Computed values

We ran r2SCAN+rVV10 on a surface Ge atom (bonded to H and 2 Ge, and to N of the adsorbate; level with the adsorbate-free surface's top heavy atom) beside reacted NF3 (split into F2N (on Ge) and F (on Ge)) on H-terminated Ge(100)-(2×1) (one H per dimer atom) (0.78 nm⁻² coverage) (remark: other products may be lower) and found that its Ge–H bond length is 1.55 Å, its Ge–Ge bond length is 2.43 Å and its Ge–N(ads) bond length is 1.98 Å.